tetragonal Ag<sub>2</sub>BrCl<sub>3</sub>Na<sub>2</sub> (No. 123) by WC (remark: doubtful: it includes the strain energy of another functional's geometry) => E<sub>mix</sub> (ref. Na<sub>4</sub>Cl<sub>3</sub>Br and Ag<sub>4</sub>Cl<sub>3</sub>Br, both Pm-3m) 7.778 meV atom⁻¹